We ran r2SCAN on ErScNi in Pnma, orthorhombic and found that its average volume per atom is 20 Å3/atom.
We ran r2SCAN on Hf5W3O19 in P-1, triclinic and found that its average volume per atom is 14 Å3/atom.